Calculated properties

ωB97M-V//ωB97X-D3(BJ) predicts that the gas-phase dissociative ionization e⁻ + tBuCOOH → tBu⁺ + HOCO + 2 e⁻ (parent molecule: pivalic acid) has a thermochemical threshold energy at 0 K of 10.48 eV. r2SCAN-D4//ωB97X-D3(BJ) gives the gas-phase dissociative ionization e⁻ + Si(OMe)3(OtBu) → Si(OMe)2(OtBu) + OCH3⁺ (rearranged) + 2 e⁻ (remark: not checked against measurements) a thermochemical threshold energy at 0 K of 12.41 eV. CCSD(T)//ωB97X-D3(BJ) gives the gas-phase DEA channel AgCl(C2H4) + e⁻ → AgCl⁻ + C2H4 (remark: not checked against measurements) a thermochemical threshold energy at 0 K of -0.38 eV. CCSD(T)//ωB97X-D3(BJ) predicts that the formation of the loosely bound complex GeCl(OH2)⁻ and a free Cl atom by DEA to GeCl2(OH2) in the gas phase (remark: not checked against measurements) has a thermochemical threshold energy at 0 K of 2.80 eV. ωB97M-V//ωB97X-D3(BJ) predicts that dissociative ionization of gaseous MnCl(CO)5 by electron impact to give MnCl(CO)4 + CO⁺ + 2 e⁻ (remark: not checked against measurements) has a thermochemical threshold energy at 0 K of 15.28 eV. PBE0-D3(BJ)//ωB97X-D3(BJ) predicts that the reaction ReO2F(g) + e⁻ → ReO2⁻(g) + F(g) (remark: not checked against measurements) has a thermochemical threshold energy at 0 K of 3.48 eV. r2SCAN-D4//ωB97X-D3(BJ) gives dissociative ionization of gaseous HONO by electron impact to give NO + OH⁺ + 2 e⁻ (parent molecule: nitrous acid) a thermochemical threshold energy at 0 K of 15.13 eV. PBE0-D3(BJ)//ωB97X-D3(BJ) predicts that the reaction MoOCl(NH2)(g) + e⁻ → MoCl(NH2)⁻(g) + O(g) (remark: not checked against measurements; a ground state's spin is unsure) has a thermochemical threshold energy at 0 K of 5.16 eV. CCSD(T)//ωB97X-D3(BJ) gives dissociative electron attachment to gas-phase ZrOF yielding O⁻ and ZrF (remark: not checked against measurements; a ground state's spin is unsure) a thermochemical threshold energy at 0 K of 6.26 eV. ωB97M-V//ωB97X-D3(BJ) predicts that the gas-phase dissociative ionization e⁻ + AsH2(NHMe) → AsH(NHMe) + H⁺ + 2 e⁻ (remark: not checked against measurements) has a thermochemical threshold energy at 0 K of 16.33 eV. r2SCAN-D4//ωB97X-D3(BJ) predicts that the gas-phase dissociative electron attachment e⁻ + SiMe2(OMe) → SiMe(OMe)⁻ + CH3 (remark: not checked against measurements) has a thermochemical threshold energy at 0 K of 1.99 eV. B2GP-PLYP-D3(BJ)//ωB97X-D3(BJ) predicts that the gas-phase DEA channel Ru(CO)2(NH3) + e⁻ → Ru(CO)(NH3)⁻ + CO (remark: not checked against measurements; spin-contaminated; an electronic state is unsure) has a thermochemical threshold energy at 0 K of 1.72 eV.